Calculated properties

With r²SCAN+rVV10, we obtain for the reaction Hf(OtBu)4 → C16H35HfO4* + H* (by C-H scission; Hf(OtBu)4 = tetrakis(tert-butoxo)hafnium) at a full inhibitor layer of bis(dimethylamino)dimethylsilane (bound by SiMe2(NMe2)2 → SiC6H17N2* + ½ H2; 1.9 per nm²) on Ru (0001), bare (1.57 nm² of surface per supercell) (remark: the inhibitors move aside, over an unknown barrier) a q_B(reacting Ru, TS) from Bader charge analysis of 0.08 e, a q_B(reacting C, TS) from Bader charge analysis of -0.18 e and a q_B(reacting H, TS) from Bader charge analysis of -0.07 e.
With r²SCAN+rVV10, we obtain for the reaction Hf(NMe2)4 → C8H23HfN4* + H* (by C-H scission; Hf(NMe2)4 = tetrakis(dimethylamido)hafnium) on disordered RuO2 layer on Ru(0001), with 3.8 OH per nm² (a model of ruthenium's native oxide) (1.57 nm² cell) (remark: one patch of a glass that a learned potential made) a q_B(reacting Ru, TS) from Bader charge analysis of 1.20 e, a q_B(reacting C, TS) from Bader charge analysis of 0.55 e and a q_B(reacting H, TS) from Bader charge analysis of -0.07 e.